compound, space group, theory, colour parameter L*, a*, colour coordinate b*, chroma in the CIE L*a*b* colour space
Zn2TiSc, P4/mmm, DFT-r2SCAN, 76, 0.00, 1, 1
Pd4BaSbAs2, P4/mmm, DFT-r2SCAN, 75, 6, 16, 17